Simulation summary

formula; system; theory; remark; result
Si(001)-(2×1):H; neutral Pb atom on Si's site, simulation cell of area 2.36 nm²; RPBE//r2SCAN+rVV10; r2SCAN+rVV10 missed its lab check; segregation energy from the ninth atomic layer to the sixth atomic layer (negative if favourable) -0.02 eV
2×1-reconstructed clean Si(001); neutral P atom on Si's site, surface supercell of 2.36 nm²; r2SCAN+rVV10; this method missed its lab check; sixth-layer segregation energy, referenced to the ninth layer, negative if favourable -0.13 eV
H-covered Si(001)-2×1; neutral C atom on Si's site, 2.36 nm² cell; RPBE//r2SCAN+rVV10; r2SCAN+rVV10 missed its lab check; sixth-layer segregation energy, referenced to the ninth layer, negative if favourable -0.03 eV
bare Si(001)-(2×1) surface, biaxial strain +1.5%; neutral Sb atom on Si's site, surface supercell of 2.44 nm²; RPBE//r2SCAN+rVV10; r2SCAN+rVV10 missed its lab check; sixth-layer segregation energy, referenced to the ninth layer, negative if favourable -0.12 eV
Si(001)-(2×1):H at +1.5% in-plane strain; neutral Sn atom on Si's site, simulation cell of area 2.44 nm²; HSE06-D3(BJ)//r2SCAN+rVV10; r2SCAN+rVV10 missed its lab check; segregation energy from the ninth atomic layer to the sixth atomic layer (negative if favourable) -0.02 eV
bare Ge(001)-(2×1) surface, biaxial strain −3.0%; neutral Si atom on Ge's site, surface supercell of 1.20 nm²; rev-vdW-DF2//r2SCAN+rVV10; r2SCAN+rVV10 missed its lab check; sixth-layer segregation energy, referenced to the ninth layer, negative if favourable -0.01 eV
2×1-reconstructed clean Ge(001); neutral C atom on Ge's site, surface supercell of 1.28 nm²; HSE06-D3(BJ)//r2SCAN+rVV10; r2SCAN+rVV10 missed its lab check; sixth-layer segregation energy, referenced to the ninth layer, negative if favourable -0.06 eV
H-covered Si(001)-2×1, strained by −3.0% in its plane; neutral As atom on Si's site, 2.22 nm² cell; rev-vdW-DF2//r2SCAN+rVV10; r2SCAN+rVV10 missed its lab check; "sixth-layer segregation energy, referenced to the ninth layer, negative if favourable 0.01 eV; segregation energy from the ninth atomic layer to the top atomic layer, with that site's H gone to the gas as ½ H2 (negative if favourable) -0.84 eV"
Ge(001)-(2×1):Cl; neutral Ga atom on Ge's site, surface supercell of 1.28 nm²; RPBE//r2SCAN+rVV10; r2SCAN+rVV10 missed its lab check; "sixth-layer segregation energy, referenced to the ninth layer, negative if favourable -0.01 eV; segregation energy from the ninth atomic layer to the top atomic layer, with that site's Cl gone to the gas as ½ Cl2 (negative if favourable) 1.55 eV"
2×1-reconstructed clean Ge(001); neutral Sb atom on Ge's site, surface supercell of 1.28 nm²; r2SCAN+rVV10; this method missed its lab check; sixth-layer segregation energy, referenced to the ninth layer, negative if favourable -0.18 eV
Ge(001)-(2×1):H; neutral Sn atom on Ge's site, surface supercell of 1.28 nm²; HSE06-D3(BJ)//r2SCAN+rVV10; r2SCAN+rVV10 missed its lab check; sixth-layer segregation energy, referenced to the ninth layer, negative if favourable -0.01 eV
Cl-covered Ge(001)-2×1; neutral In atom on Ge's site, 1.28 nm² cell; RPBE//r2SCAN+rVV10; r2SCAN+rVV10 missed its lab check; "sixth-layer segregation energy, referenced to the ninth layer, negative if favourable -0.02 eV; segregation energy from the ninth atomic layer to the top atomic layer, with that site's Cl gone to the gas as ½ Cl2 (negative if favourable) 1.13 eV"